Computed values

| Compound | Space group | Case | Functional | Birefringent walk-off at the best phase-matching orientation for a 2090 nm pump [°] | Double refraction for 2090 nm light | Shortest phase-matched second-harmonic wavelength [nm] |
|---|---|---|---|---|---|---|
| Zn2GeS4 | I-42m, no. 121 | wavelength: 2090 | crystal optics for second-harmonic generation (r²SCAN's bands, shifted to HSE06's gap) | 1.0 | 0.041 | 765 |
| GaSbSeS2 | Cmc21, no. 36 | wavelength: 2090 | crystal optics for second-harmonic generation (r²SCAN's bands, shifted to HSE06's gap) | 10.2 | 0.492 | 594 |